Calculated properties

r²SCAN gives AgZn3Al in Cm an absorption cross section per unit volume of a small sphere in water from 400 to 700 nm of 8.3 μm²/μm³ and an absorption cross section per unit volume of a small sphere in water from 700 to 1350 nm of 1.6 μm²/μm³. r2SCAN+rVV10 shifted to the HSE06 gap gives PbO in Cmcm a long-wavelength refractive index of 2.57, an ion-clamped dielectric constant of 6.62, a refractive index at 589 nm of 2.81, an optical birefringence (λ → ∞) of 0.160, a birefringence Δn at 589 nm of 0.269 and a direct absorption onset at α = 1 μm⁻¹ of 2.38 eV. As measured, PbO (phase not stated) has a refractive index of 2.51 (at 590 nm) and a size of the birefringence of 0.13. r²SCAN predicts that BaHf4(PO4)6 in R-3 has an energy spacing of the two uppermost valence bands of 0.00 eV. r2SCAN+rVV10 gives RaFe2Se4 in I4/m a conduction-band effective mass of 2.50 m0. r²SCAN gives MoMn3Ga2C2 in P3m1 an average QTAIM charge of Mo of 0.80 e, an average QTAIM charge of Mn of 0.84 e, an average QTAIM charge of Ga of -0.26 e and an average QTAIM charge of C of -1.39 e. r²SCAN predicts that Hf2ZrIr2In3 in Amm2 has a mean atoms-in-molecules (AIM) basin volume for Hf of 14.1 Å3, a mean atoms-in-molecules (AIM) basin volume for Zr of 14.1 Å3, a mean atoms-in-molecules (AIM) basin volume for Ir of 24.1 Å3 and a mean atoms-in-molecules (AIM) basin volume for In of 22.8 Å3. r²SCAN gives Sr2IrTaO6 in Fm-3m an energy above hull (E_hull) of 21 meV atom⁻¹, a crystal binding energy relative to isolated atoms of 6.24 eV atom⁻¹, a crystal density of 8.42 g/cc and a ΔHf (incl. SOC) of -2.674 eV atom⁻¹. r2SCAN+rVV10 gives Cs2NaSnSb2 in Ibam a N(EF) with SOC of 0.23 per eV per atom.